cobalt digermanide [Pnnm]
functional: r2SCAN meta-GGA
stiffness coefficient c44: 110 GPa
stiffness coefficient c55: 53.7 GPa
stiffness coefficient c66: 80.9 GPa

Na2CdTiF8 [Cmmm]
functional: r2SCAN meta-GGA
hole eff. mass (a direction): 1.1 m₀
m_h* (∥ c): 1.6 m₀

Ce3UN6 [R-3]
functional: r2SCAN meta-GGA
electron m* (∥ c): 30 m₀

FeZrF6 [P-1]
functional: r²SCAN+U
stiffness coefficient c11: 26.2 GPa
stiffness coefficient c12: -14.8 GPa
stiffness coefficient c13: 11.1 GPa
stiffness coefficient c22: 26.4 GPa
stiffness coefficient c23: 8.8 GPa
stiffness coefficient c33: 44.9 GPa

SrPd4Au8 [I4/mmm]
functional: r2SCAN meta-GGA
electric field gradient (EFG) V_zz at strontium nuclei: 2.12 ×10²¹ V/m²
Sr quadrupolar asymmetry parameter η_Q: 0.00
absolute value of the nuclear quadrupole coupling constant of strontium: 15.6 MHz
highest NQR transition frequency for Sr: 2.61 MHz
electric field gradient (EFG) V_zz at palladium nuclei: -4.86 ×10²¹ V/m²
Pd quadrupolar asymmetry parameter η_Q: 0.60

Tl2UGeS4 [P2/m]
functional: r²SCAN+rVV10
hole effective mass along [010]: 0.56 m₀

VCo2Pt3 [Cmmm]
functional: r2SCAN meta-GGA
number of 3d electrons per vanadium atom in filled states: 3.8
DOS-weighted average of E − E_F over occupied V 3d states: -2.47 eV
number of 3d electrons per cobalt atom in filled states: 7.6
DOS-weighted average of E − E_F over occupied Co 3d states: -2.73 eV
number of 5d electrons per platinum atom in filled states: 8.9
DOS-weighted average of E − E_F over occupied Pt 5d states: -4.13 eV

Ni2Al9 [P21/c]
functional: r2SCAN meta-GGA
volume per atom: 14.8 A^3/atom

K2NaBP2 [C2/m]
functional: r²SCAN+rVV10
B/G ratio: 2.32
longitudinal sound velocity v_L: 4.48 km s⁻¹
shear wave velocity: 2.34 km s⁻¹
average speed of sound: 2.62 km s⁻¹
Θ_D: 262 K
minimum lattice thermal conductivity: 0.57 W/mK

TlCuO [I-4m2]
functional: r2SCAN meta-GGA
in-plane (ab) hole effective mass: 1.6 m₀
m_h* (∥ c): 3.7 m₀

B2AsP [I-42d]
functional: r2SCAN meta-GGA
r2SCAN band gap before spin-orbit correction: 1.36 eV

Ca2RhIr3 [R-3m]
functional: r2SCAN meta-GGA
average atomic basin volume of calcium from Bader analysis: 12.2 Å^3
average atomic basin volume of rhodium from Bader analysis: 18.9 Å^3
average atomic basin volume of iridium from Bader analysis: 21.0 Å^3

C14H18Cu2N2O14 [P-1]
functional: r²SCAN+rVV10 shifted to the HSE06 gap
index of refraction at 47° to the b-axis for a wavelength of 589 nm: 1.62
real part of the refractive index at 589 nm with the electric field 45° off the a axis: 1.71
refractive index at 589 nm at 40° to the c axis: 1.78

C4H9NO4S [Pc]
functional: r²SCAN+rVV10
m* of holes at 12° from the a-axis: 1.5 m₀
hole effective mass along [010]: 2.9 m₀
m* of holes at 12° from the normal to (001): 5.0 m₀

Na2H4Te2O7 [P-1]
functional: r2SCAN meta-GGA
stiffness coefficient c11: 54.8 GPa
stiffness coefficient c12: 14.3 GPa
stiffness coefficient c13: 13.4 GPa
stiffness coefficient c22: 28.4 GPa
stiffness coefficient c23: 9.2 GPa
stiffness coefficient c33: 61.7 GPa

Hf6RuAl2 [P-62m]
functional: r2SCAN meta-GGA
stiffness coefficient c11: 201 GPa
stiffness coefficient c12: 98.3 GPa
stiffness coefficient c13: 79.9 GPa
stiffness coefficient c33: 206 GPa
stiffness coefficient c44: 75.4 GPa

ZrPt5Si [P4/mmm]
functional: r2SCAN meta-GGA
Zr 4d projected DOS at the Fermi level (states/eV per Zr atom): 0.11
Pt 5d projected DOS at the Fermi level (states/eV per Pt atom): 0.11
Si 3p projected DOS at the Fermi level (states/eV per Si atom): 0.16

NaSr3OsO6 [R-3c]
functional: r²SCAN shifted to the HSE06 gap
direct optical absorption onset E_onset at 1 μm⁻¹: 2.80 eV
computed offset of the absorption onset above the band gap: 0.02 eV
direct optical absorption onset E_onset at 10 μm⁻¹: 2.90 eV
α_direct at λ = 589 nm: 0.00 per μm
ideal PCE at 0.5 μm absorber thickness (direct transitions only): 5.0 %

pyrite-type copper ditelluride
functional: r2SCAN meta-GGA
plasma energy: 3.26 eV
root mean square (RMS) electron velocity on the Fermi surface: 4.10 ×10⁵ m/s
product of electrical resistivity ρ and carrier mean free path λ: 20.3 ×10⁻¹⁶ Ω m²

ZrRh5Zn2 [I4/mmm]
functional: r2SCAN meta-GGA
ε″ (interband, 0.5 eV): 72
ε″ (interband, 0.75 eV): 54
ε″ (interband, 1 eV): 53
ε″ (interband, 1.25 eV): 45
ε″ (interband, 1.5 eV): 40
ε″ (interband, 2 eV): 36

Ba2Au3Ga4Sn [P-4m2]
functional: r2SCAN meta-GGA
stiffness coefficient c11: 98.8 GPa
stiffness coefficient c12: 40.2 GPa
stiffness coefficient c13: 53.2 GPa
stiffness coefficient c33: 95.6 GPa
stiffness coefficient c44: 29.2 GPa
stiffness coefficient c66: 19.3 GPa

CoPt3 [P63/mmc]
functional: r2SCAN meta-GGA
Co local moment: 2.30 Bohr magnetons
Pt local moment: 0.36 Bohr magnetons
measured: CoPt3 (L1_2 ordered, Pm-3m): ordered moment 1.64 μB (for Co, bulk, chemically ordered, polarized neutron scattering), ordered moment 0.26 μB (for Pt, bulk, chemically ordered, polarized neutron scattering)

Ca3Al11 [Immm]
functional: r2SCAN meta-GGA
volume per atom: 20.2 A^3/atom

Hf5In2Al [I4/mmm]
functional: r2SCAN meta-GGA
number of 3p electrons per aluminum atom in filled states: 2.4
DOS-weighted average of E − E_F over occupied Al 3p states: -2.63 eV